Q: What does ωB97M-V//ωB97X-D3(BJ) give for gaseous GeH3(hmds) (name: (bis(trimethylsilyl)amino)germane) (remark: not checked against measurements; the ion is at best metastable)?
A: The adiabatic electron affinity is -0.49 eV and the anion vertical detachment energy is 1.70 eV.

Task: estimate the r2SCAN-D4//ωB97X-D3(BJ) result for gaseous CrO3 (name: chromium trioxide) (remark: the double hybrid and the other functionals disagree).
Answer: adiabatic electron affinity 3.61 eV

Task: estimate the PBE0-D3(BJ)//ωB97X-D3(BJ) result for gaseous VO (name: vanadium monoxide).
Answer: adiabatic electron affinity 0.93 eV

Q: What does CCSD(T)//ωB97X-D3(BJ) give for gaseous FeO (name: iron monoxide)?
A: The adiabatic electron affinity is 1.51 eV.